Calculated properties

Formula	Symmetry	Case	Theory	Result
CaMgZn2Al2	P-3m1	Hg substituting for Zn, 1 in 12	r2SCAN	lattice parameter along the a axis 4.412 Å; length of lattice vector c 7.115 Å; average nearest-neighbor distance at the 3-coordinate dopant site 2.627 Å; relative change in volume per atom 0.904 %
KNaPdS2	Cmc21	-	r2SCAN	calculated energy gap 1.35 eV